Crystal; Space group; System; Theory; Theoretical bandgap energy [eV]
CsLiOsO4; I-4; -; HSE06; 2.16
V11Co; Immm; +2.4% uniaxial strain along [001], other dimensions held; HSE06; 0.00